Crystal; Space group; Case; Theory; Remark; Result
B2 GdAl; -; (111) slab; DFT-r2SCAN; -; surface formation energy 1.26 J/m2
Ra₃BiO; Pm3̄m, #221; -; r2SCAN+rVV10; -; formation energy -1.54 eV/atom
CaAuBi; F-43m; -; DFT-r2SCAN; -; "density ρ 9.00 g/cc; energy above the convex hull of competing phases -101 meV atom⁻¹; cohesive energy 3.40 eV/atom; N(EF) 0.09 per eV per atom"
CsSbS₂; P2₁/c, #14; -; r2SCAN+rVV10; -; total (electronic + ionic) dielectric constant 16.6
Ti(CO₃)₂; Pa3̄, #205; temperature: 300; Boltzmann equation in r2SCAN; -; "BTE-calculated mean phonon thermal conductivity κph at 300 K using the r²SCAN functional 1.32 W m⁻¹ K⁻¹; r2SCAN BTE phonon thermal conductivity κph in the direction of poorest heat conduction at 300 K 1.32 W m⁻¹ K⁻¹; anisotropy factor κ_lat(max)/κ_lat(min) at T = 300 K from the BTE with the r2SCAN meta-GGA 1.00; average frequency-normalised phonon broadening at 300 K at the r2SCAN level 6.6 %"
Ga₅As₃Se₃; Cm, #8; temperature: 300, grain: 20; DFT-HSE06; -; phonon thermal conductivity along c at 300 K from Boltzmann transport calculations with the HSE06 hybrid functional 10.80 W m⁻¹ K⁻¹
Hf₃O; R3̄c, #167; (202̄5) slab; DFT-r2SCAN; -; E_vac − EF 3.36 eV
LaCuSb₂; P4/nmm, #129; -; DFT-r2SCAN; -; "logarithmic moment ω_log of the Eliashberg spectral function at the r2SCAN level 8.3 meV; r2SCAN London penetration depth λL in the clean limit 52 nm; coherence length ξ of the defect-free superconductor calculated with the r2SCAN functional 550 nm; superconducting gap variation over the Fermi surface (r2SCAN) 141 %; r2SCAN product λ⟨ω²⟩ of EPC constant and mean square phonon frequency 70 meV²"
Mg₃TeO₆; R3̄, #148; -; DD-r2SCANH with spin-orbit coupling; -; lowest direct band-to-band transition energy minus band gap in DD-r2SCANH 0.22 eV
Nb₅Si₃B; P6₃/mcm, #193; (112̄0) slab; DFT-r2SCAN; -; surface formation energy 2.47 J/m2
ScSbSe₂; R3̄m, #166; -; r2SCAN+rVV10, with independent particles; -; "k_film(248 nm) 1.84; n_film(248 nm) 1.81"
TaAlB; Cmcm, #63; -; DFT-r2SCAN; -; formation energy -0.55 eV/atom
delafossite CuGaO2; R-3m; -; DFT-r2SCAN; -; r2SCAN high-frequency relative permittivity 5.47
CdSnGeAsP; P1; -; HSEsol; -; theoretical band gap 0.64 eV
Li2ZnSiSe4; I-4; -; r2SCANh, of the electrons alone, at long wavelengths; -; "birefringence 0.063; refractive index n 2.207"
Ca₂Mn₃O₈; C2/m, #12; temperature: 300; Boltzmann equation in PET-OMat, on a structure that the potential relaxed and DFT didn't; without scattering by spins; "Tr(κL)/3 at 300 K (BTE, ML interatomic potential) 13.31 W m⁻¹ K⁻¹; lattice contribution to the thermal conductivity at 300 K, maximum over all directions (Boltzmann transport, machine-learnt potential) 16.05 W m⁻¹ K⁻¹; phonon thermal conductivity κph in the direction where it is lowest, from the Boltzmann equation with an ML potential at 300 K 8.88 W m⁻¹ K⁻¹; anisotropy factor κ_lat(max)/κ_lat(min) at T = 300 K from the BTE with MLIP force constants 1.81; mean lattice contribution to the thermal conductivity at 300 K with all elements monoisotopic (Boltzmann equation, machine-learnt potential) 13.41 W m⁻¹ K⁻¹; lattice contribution to the a-axis thermal conductivity at 300 K (MLFF + BTE) 9.37 W m⁻¹ K⁻¹"